Computed values

Calculations on a shorted capacitor of polar (Pca21) HfO2 (111) between Ru(0001) electrodes (6 cation planes thick, hcp Ru strained to fit the film, abrupt single-domain model, polarization counted from cubic fluorite, with 1/2 H added for each outermost cation at its top interface, at the top electrode) with LDA on r2SCAN+rVV10 geometries (remark: the same calculation in r2SCAN+rVV10 missed its lab check; includes any change in the interface's bonding) yield a change in the electron barrier on polarization switching (pointing away from the electrode minus toward it) of 0.03 eV.
Calculations on a short-circuited Pd(001)/PbZr0.5Ti0.5O3(001)/Pd(001) capacitor with a tetragonal P4mm film (16 cation planes thick, ending in (Zr,Ti)O2 below and PbO above, ordered alloy, fcc Pd strained to fit the film, single domain, at the bottom electrode) with PBEsol on r2SCAN+rVV10 geometries (remark: the same calculation in r2SCAN+rVV10 missed its lab check; sensitive to the k-mesh; sensitive to spin; an interface reacted; includes any change in the interface's bonding) yield a change in the electron barrier on polarization switching (pointing away from the electrode minus toward it) of 1.15 eV.
With PBEsol with a finer k-mesh on r2SCAN+rVV10 geometries, we obtain for an orthorhombic (Pca2_1) Hf0.5Zr0.5O2(001) ferroelectric capacitor with W(110) electrodes at zero bias (8 cation planes thick, ordered alloy, bcc W strained to fit the film, abrupt single-domain model, polarization counted from cubic fluorite, with 1/6 O removed for each outermost cation at its top interface, at the bottom electrode) (remark: the same calculation in r2SCAN+rVV10 missed its lab check; includes any change in the interface's bonding) a change in the electron barrier on polarization switching (pointing away from the electrode minus toward it) of -0.45 eV.
Calculations on a shorted capacitor of polar (Pca21) Hf0.5Zr0.5O2 (001) between Mo(110) electrodes (8 cation planes thick, ordered alloy, bcc Mo strained to fit the film, single domain, polarization counted from cubic fluorite, with Ge in place of all the outermost cations at its top interface, at the bottom electrode) with PBEsol with a finer k-mesh on r2SCAN+rVV10 geometries (remark: the same calculation in r2SCAN+rVV10 missed its lab check; an interface reacted; includes any change in the interface's bonding) yield a change in the electron barrier on polarization switching (pointing away from the electrode minus toward it) of 0.05 eV.
With r2SCAN+rVV10, we obtain for a shorted thin-film capacitor of wurtzite-structured Al0.67Sc0.33N(0001) with Ti-terminated TiN(111) as top and bottom electrodes (8 cation planes thick, ordered alloy with zigzag chains of the rarer cation, rock-salt TiN strained to fit the film, abrupt single-domain model, with Hf in place of all the outermost cations at its top interface, at the top electrode) (remark: this method missed its lab check; the electrode is strained by up to 5.6%; includes any change in the interface's bonding) a change in the electron barrier on polarization switching (pointing away from the electrode minus toward it) of -0.12 eV and an effective screening length of -0.005 Å.
Calculations on (001)-oriented polar orthorhombic Hf0.5Zr0.5O2 (space group Pca2_1) between short-circuited tantalum-terminated TaN(111) electrodes (8 cation planes thick, ordered alloy, rock-salt TaN strained to fit the film, abrupt single-domain model, polarization counted from cubic fluorite, with 1/2 O removed and 1/2 N added for each outermost cation at its top interface, at the bottom electrode) with PBEsol on r2SCAN+rVV10 geometries (remark: the same calculation in r2SCAN+rVV10 missed its lab check; an electrode reconstructed; a band edge is near the Fermi level in r2SCAN+rVV10, so carriers may spill into the film; electrons in the film probably pin an interface's barrier; includes any change in the interface's bonding) yield a change in the electron barrier on polarization switching (pointing away from the electrode minus toward it) of -0.83 eV.
With TASK on r2SCAN+rVV10 geometries, we obtain for a shorted capacitor of polar (Pca21) Hf0.5Zr0.5O2 (111) between Ir(111) electrodes (6 cation planes thick, ordered alloy, fcc Ir strained to fit the film, abrupt single-domain model, polarization counted from cubic fluorite, with 1/2 O added and 1/2 H added for each outermost cation at its top interface, at the top electrode) (remark: the same calculation in r2SCAN+rVV10 missed its lab check; includes any change in the interface's bonding) a change in the electron barrier on polarization switching (pointing away from the electrode minus toward it) of -0.36 eV.
With RPBE on r2SCAN+rVV10 geometries, we obtain for (001)-oriented polar orthorhombic Hf0.5Zr0.5O2 (space group Pca2_1) between short-circuited oxygen-terminated IrO2(100) electrodes (8 cation planes thick, ordered alloy, rutile IrO2 strained to fit the film, abrupt single-domain model, polarization counted from cubic fluorite, with 1/2 N added for each outermost cation at its top interface, at the bottom electrode) (remark: the same calculation in r2SCAN+rVV10 missed its lab check; an electrode reconstructed; includes any change in the interface's bonding) a change in the electron barrier on polarization switching (pointing away from the electrode minus toward it) of 1.80 eV.
Calculations on an orthorhombic (Pca2_1) ZrO2(001) ferroelectric capacitor with W(110) electrodes at zero bias (8 cation planes thick, bcc W strained to fit the film, abrupt single-domain model, polarization counted from cubic fluorite, with 1 O removed for each outermost cation at its top interface, at the top electrode) with RPBE on r2SCAN+rVV10 geometries (remark: the same calculation in r2SCAN+rVV10 missed its lab check; includes any change in the interface's bonding) yield a change in the electron barrier on polarization switching (pointing away from the electrode minus toward it) of 0.70 eV.
Calculations on a shorted capacitor of polar (Pca21) ZrO2 (001) on Ti-ended TiN(111) and under Mo(110) (8 cation planes thick, rock-salt TiN and bcc Mo strained to fit the film, abrupt single-domain model, polarization counted from cubic fluorite, at the bottom electrode) with TASK on r2SCAN+rVV10 geometries (remark: the same calculation in r2SCAN+rVV10 missed its lab check; a band edge is near the Fermi level in r2SCAN+rVV10, so carriers may spill into the film; electrons in the film probably pin an interface's barrier; includes any change in the interface's bonding) yield a change in the electron barrier on polarization switching (pointing away from the electrode minus toward it) of 0.84 eV.
With LDA on r2SCAN+rVV10 geometries, we obtain for an orthorhombic (Pca2_1) HfO2(001) ferroelectric capacitor with Ir(111) electrodes at zero bias (8 cation planes thick, fcc Ir strained to fit the film, abrupt single-domain model, polarization counted from cubic fluorite) (remark: the same calculation in r2SCAN+rVV10 missed its lab check; the electrode is strained by up to 6.4%; includes any change in the interface's bonding) a change in the electron barrier on polarization switching (pointing away from the electrode minus toward it) of -0.29 eV.
With r2SCAN+rVV10, we obtain for a RhAl(001)/PbZr0.5Ti0.5O3(001)/RhAl(001) capacitor (P4mm film, Rh-terminated electrodes) under short-circuit boundary conditions (16 cation planes thick, ending in (Zr,Ti)O2 below and PbO above, ordered alloy, CsCl-type RhAl strained to fit the film, abrupt single-domain model, at the top electrode) (remark: this method missed its lab check; the electrode is strained by up to 5.2%; a band edge is near the Fermi level in r2SCAN+rVV10, so carriers may spill into the film; includes any change in the interface's bonding) a change in the electron barrier on polarization switching (pointing away from the electrode minus toward it) of 0.51 eV and an effective screening length of 0.030 Å.
Calculations on (001)-oriented polar orthorhombic Hf0.5Zr0.5O2 (space group Pca2_1) between short-circuited nitrogen-terminated TiN(111) electrodes (8 cation planes thick, ordered alloy, rock-salt TiN strained to fit the film, abrupt single-domain model, polarization counted from cubic fluorite, with 1 O removed for each outermost cation at its top interface, at the bottom electrode) with LDA on r2SCAN+rVV10 geometries (remark: the same calculation in r2SCAN+rVV10 missed its lab check; an electrode reconstructed; includes any change in the interface's bonding) yield a change in the electron barrier on polarization switching (pointing away from the electrode minus toward it) of -2.73 eV.
Calculations on a short-circuited Pt(111)/wurtzite AlN(0001)/Pt(111) capacitor (8 cation planes thick, fcc Pt strained to fit the film, single domain, with 1/3 O added for each outermost cation at its top interface, at the bottom electrode) with TASK on r2SCAN+rVV10 geometries (remark: the same calculation in r2SCAN+rVV10 missed its lab check; an electrode reconstructed; an interface reacted; includes any change in the interface's bonding) yield a change in the electron barrier on polarization switching (pointing away from the electrode minus toward it) of -0.03 eV.
Calculations on a shorted capacitor of wurtzite Al0.67Sc0.33N (0001) on Pt(111) and under W-ended WN(0001) (8 cation planes thick, ordered alloy with zigzag chains of the rarer cation, fcc Pt and NiAs-type WN strained to fit the film, abrupt single-domain model, at the bottom electrode) with PBEsol with a finer k-mesh on r2SCAN+rVV10 geometries (remark: the same calculation in r2SCAN+rVV10 missed its lab check; includes any change in the interface's bonding) yield a change in the electron barrier on polarization switching (pointing away from the electrode minus toward it) of -0.40 eV.
With LDA on r2SCAN+rVV10 geometries, we obtain for a short-circuited Au(001)/PbTiO3(001)/Au(001) capacitor with a tetragonal P4mm film (17 cation planes thick, ending in TiO2, fcc Au strained to fit the film, abrupt single-domain model) (remark: the same calculation in r2SCAN+rVV10 missed its lab check; the electrode is strained by up to 5.7%; sensitive to the k-mesh; a band edge is near the Fermi level in r2SCAN+rVV10, so carriers may spill into the film; includes any change in the interface's bonding) a change in the electron barrier on polarization switching (pointing away from the electrode minus toward it) of 0.82 eV.
With TASK on r2SCAN+rVV10 geometries, we obtain for a shorted capacitor of wurtzite Al0.67Sc0.33N (0001) between Mo(110) electrodes (8 cation planes thick, ordered alloy with zigzag chains of the rarer cation, bcc Mo strained to fit the film, abrupt single-domain model, with Al in place of all the outermost cations at its top interface, at the bottom electrode) (remark: the same calculation in r2SCAN+rVV10 missed its lab check; includes any change in the interface's bonding) a change in the electron barrier on polarization switching (pointing away from the electrode minus toward it) of -0.55 eV.
With PBEsol with a finer k-mesh on r2SCAN+rVV10 geometries, we obtain for wurtzite Al0.67Sc0.33N(0001) sandwiched between short-circuited Ru(0001) electrodes (8 cation planes thick, ordered alloy with zigzag chains of the rarer cation, hcp Ru strained to fit the film, abrupt single-domain model, with 1/3 N removed for each outermost cation at its top interface, at the top electrode) (remark: the same calculation in r2SCAN+rVV10 missed its lab check; includes any change in the interface's bonding) a change in the electron barrier on polarization switching (pointing away from the electrode minus toward it) of 0.44 eV.
With LDA on r2SCAN+rVV10 geometries, we obtain for (001)-oriented polar orthorhombic ZrO2 (space group Pca2_1) between short-circuited titanium-terminated TiN(111) electrodes (8 cation planes thick, rock-salt TiN strained to fit the film, abrupt single-domain model, polarization counted from cubic fluorite, with 1/2 O removed and 1/2 F added for each outermost cation at its top interface, at the top electrode) (remark: the same calculation in r2SCAN+rVV10 missed its lab check; a band edge is near the Fermi level in r2SCAN+rVV10, so carriers may spill into the film; electrons in the film probably pin an interface's barrier; includes any change in the interface's bonding) a change in the electron barrier on polarization switching (pointing away from the electrode minus toward it) of 0.03 eV.
Calculations on an orthorhombic (Pca2_1) Hf0.5Zr0.5O2(111) ferroelectric capacitor with Ru(0001) electrodes at zero bias (6 cation planes thick, ordered alloy, hcp Ru strained to fit the film, abrupt single-domain model, polarization counted from cubic fluorite, with Pt in place of the metal of the electrode's first plane at its top interface, at the top electrode) with PBEsol with a finer k-mesh on r2SCAN+rVV10 geometries (remark: the same calculation in r2SCAN+rVV10 missed its lab check; includes any change in the interface's bonding) yield a change in the electron barrier on polarization switching (pointing away from the electrode minus toward it) of 0.21 eV.
Calculations on an orthorhombic (Pca2_1) Hf0.5Zr0.5O2(001) ferroelectric capacitor with V(111) electrodes at zero bias (8 cation planes thick, ordered alloy, bcc V strained to fit the film, abrupt single-domain model, polarization counted from cubic fluorite) with PBEsol with a finer k-mesh on r2SCAN+rVV10 geometries (remark: the same calculation in r2SCAN+rVV10 missed its lab check; an electrode reconstructed; includes any change in the interface's bonding) yield a change in the electron barrier on polarization switching (pointing away from the electrode minus toward it) of -0.21 eV.
Calculations on a shorted capacitor of wurtzite Al0.75Y0.25N (0001) between C-ended TaC(111) electrodes (8 cation planes thick, ordered alloy with zigzag chains of the rarer cation, rock-salt TaC strained to fit the film, abrupt single-domain model) with RPBE on r2SCAN+rVV10 geometries (remark: the same calculation in r2SCAN+rVV10 missed its lab check; the electrode is strained by up to 6.2%; includes any change in the interface's bonding) yield a change in the electron barrier on polarization switching (pointing away from the electrode minus toward it) of -0.85 eV.